First-principles data

| compound | symmetry | system | theory | remark | result |
|---|---|---|---|---|---|
| (010)-oriented ordered W₀.₅Mo₀.₅GeSi surface | Cm | 6.6 Å slab | DFT-PBE | - | E_surf 2.26 J/m² |
| BN | P6̄m2 | freestanding sheet, 4-layer-thick film | r2SCAN+rVV10 | doubtful | distance between the outermost atomic planes 9.819 Å |